{"compound": "Co3Zn2O8", "space_group": "P6_3mc, no. 186", "system": "point defect Zn_Co (q = 0), periodic cell with 26 atoms", "method": "r2SCANh", "remark": "doubtful", "calculated widest gap in the density of states around EF [eV]": 0.559, "calculated HOMO-LUMO gap [eV]": 0.559}
{"compound": "SrCa3O4", "space_group": "R-3m, no. 166", "system": "(11-20) facet, film 3.4 angstroms in thickness", "method": "DFT (PBE)", "electron affinity [eV]": 1.22}
{"compound": "LaPtGe", "space_group": "I41md", "system": "(110) surface, 4.5 Å film", "method": "DFT (PBEsol)", "near-Fermi-level density of states (DOS, window half-width ≈ 0.2 eV) [states/eV per atom]": 0.510}
{"compound": "BiSbTe3", "space_group": "C2/m", "system": "sheet, 2 layers", "method": "PBE+D3", "cleavage energy Ecl [J m⁻²]": 0.40}
{"compound": "In3Ga4P5As2", "space_group": "Cm", "system": "Sn substituting for In (site 3 of 3), 16.7% Sn", "method": "DFT (PBE)", "a [Å]": 17.84, "b-axis length [Å]": 4.093, "lattice parameter c [Å]": 10.02, "doped-site bond distance d_avg, averaged over the 4 nearest neighbours [Å]": 2.626, "change in cell volume per atom [%]": 1.198}
{"compound": "Ba2Te3", "space_group": "I4_1md, no. 109", "system": "(110) facet, film 4.7 angstroms in thickness", "method": "WC", "ionisation energy [eV]": 4.08}
{"compound": "HfZrNbS6", "space_group": "P3m1, no. 156", "method": "r2SCAN+D3(BJ)", "a [Å]": 3.557, "lattice parameter c [Å]": 17.54}
{"compound": "InGaSe2", "space_group": "P63mc", "method": "PET-OMAD-S (machine-learned potential)", "remark": "doubtful: it includes the strain energy of another functional's geometry", "formation energy from the elements [eV/atom]": -0.49}
{"compound": "CoNiGeSi", "space_group": "Pmm2, no. 25", "method": "r2SCAN meta-GGA", "V/N [Å^3/atom]": 11.9}
{"compound": "Ta", "system": "(110)-oriented film, thickness of about 14 Å, with substitution of the outermost Ta by Fe", "method": "DFT (PBE)", "workfunction [eV]": 4.02}
{"compound": "ScAlGa2N4", "space_group": "R3m, no. 160", "system": "point defect V_N (q = 0) (next to 6 Ga), 32-atom simulation cell, +0.8% equibiaxial strain parallel to (0001)", "method": "DFT (PBE)", "mean outward NN displacement Δr around the defect [Å]": 0.015, "largest displacement of a host atom [Å]": 0.240}
{"compound": "BaSeS", "space_group": "Cc, no. 9", "system": "point defect Br_S, 1 of 8 replaced", "method": "DFT (PBE)", "a [Å]": 9.637, "b-axis length [Å]": 4.952, "lattice parameter c [Å]": 9.372, "d_avg (doped site to nearest atom) [Å]": 2.953, "change in cell volume per atom [%]": 1.075}
{"compound": "ScVSe2Te2", "space_group": "P-6m2, no. 187", "system": "point defect Bi_Se, 1 of 8 replaced", "method": "PBE+D3(BJ)", "a [Å]": 3.500, "lattice parameter c [Å]": 13.47, "doped-site bond distance d_avg, averaged over the 3 nearest neighbours [Å]": 2.860, "change in cell volume per atom [%]": 2.909}
{"compound": "Sc6Al3GaN10", "space_group": "Amm2, no. 38", "method": "DFT (PBE)", "formation energy from the elements [eV/atom]": -1.37}
{"compound": "TiSi5C6", "space_group": "P3m1, no. 156", "system": "point defect Si_C (q = 0) (site 3 of 6), periodic cell with 48 atoms", "method": "DFT (PBEsol)", "calculated widest gap in the density of states around EF [eV]": 0.604, "calculated HOMO-LUMO gap [eV]": 0.084}
{"compound": "CeCu2Ge2", "space_group": "I4/mmm, no. 139", "system": "(100) facet, film 4.2 angstroms in thickness", "method": "r2SCAN meta-GGA", "magnetic moment per atom [μB per atom]": 0.17}
{"compound": "InScZnO4", "space_group": "R3m, no. 160", "system": "point defect V_Zn (q = 0), 49-atom cell, chemical potentials of the pure elements", "method": "r2SCAN+D3(BJ)", "formation energy [eV]": 6.56}
{"compound": "WSSe", "system": "2D slab", "method": "HSE06@PBE", "remark": "doubtful", "electron affinity [eV]": 3.63}
{"compound": "GaBP2", "space_group": "P3m1, no. 156", "system": "(11-20) facet, film 7.0 angstroms in thickness", "method": "DFT (PBEsol)", "surface energy σ [J m⁻²]": 0.63}
{"compound": "Ba2SrHf2TiO9", "space_group": "Cmmm, no. 65", "method": "r2SCAN meta-GGA", "remark": "doubtful: the result may have an error that comes from the set-up or the analysis", "average electron effective mass [m_e]": 1.08}
{"compound": "GeZrO4", "space_group": "P2_1/m, no. 11", "method": "MACE-MPA-0 (machine-learned potential)", "formation energy from the elements [eV/atom]": -2.57}
{"compound": "Y2Zr2O7 pyrochlore", "system": "point defect V_Y (q = 0), periodic cell with 44 atoms", "method": "DFT (PBEsol)", "total magnetic moment per cell [μ_B]": 2.999, "maximum site-projected spin moment [μ_B]": 0.180}
{"compound": "CsRbPdCl6", "space_group": "F-43m", "system": "neutral Cl vacancy, 36-atom cell", "method": "DFT (PBEsol)", "remark": "doubtful", "total magnetic moment per cell [μ_B]": 1}
{"compound": "Sn3GeSi2N8", "space_group": "Pm", "system": "neutral Si vacancy (site 1 of 2), 28-atom cell, from the pure elements", "method": "PET-OMat-S (machine-learned potential)", "formation energy [eV]": 9.82}